Simulation summary

At the PBEsol level, BeHgSi2N4 [No. 21] shows a D(E) averaged from about 0.2 eV below to about 0.2 eV above E_F of 0.217 states/eV per atom.